formula & symmetry & functional & intensity reflection coefficient at 450 nm [%] & intensity reflection coefficient at 550 nm [%] & intensity reflection coefficient at 633 nm [%] & intensity reflection coefficient at 650 nm [%] \\
\hline
Y$_{8}$PtGa$_{2}$ intermetallic & C2/m & DFT (r2SCAN) & 48 & 53 & 56 & 56 \\
ordered Au$_{3}$In$_{0.5}$Al$_{0.5}$ & C2/m & DFT (r2SCAN) & 57 & 70 & 75 & 76 \\
La2Ni2Pd5In & P4/mbm & DFT (r2SCAN) & 52 & 53 & 57 & 57 \\
Sc$_{8}$GeP$_{3}$Te$_{4}$ & R-3m & DFT (r2SCAN) & 33 & 34 & 38 & 38 \\
BaSrCa$_{2}$Au intermetallic & P4/mmm & DFT (r2SCAN) & 58 & 60 & 67 & 68 \\
Ca$_{2}$AuZn$_{4}$Ga$_{3}$ intermetallic & P-4m2 & DFT (r2SCAN) & 52 & 60 & 60 & 61 \\
CoIr intermetallic & R-3m & DFT (r2SCAN) & 66 & 73 & 73 & 74 \\
BaCu$_{3}$Zn intermetallic & P2$_{1}$/m & DFT (r2SCAN) & 57 & 60 & 65 & 66 \\